Computed values

At the r2SCAN+rVV10 level, a 2D In₂S₃ monolayer of the α-In₂Se₃ structure type (at +1% biaxial strain, uniform polarization reversal at fixed lattice, starting with the fourfold metal below and sixfold above, s is the path length over all atoms) (remark: not checked against measurements) shows an electrostatic potential difference Δφ at reaction coordinate s = 2.17 Å, vacuum above minus below of -0.38 V and an electrostatic potential difference Δφ at reaction coordinate s = 2.45 Å, vacuum above minus below of 0.00 V.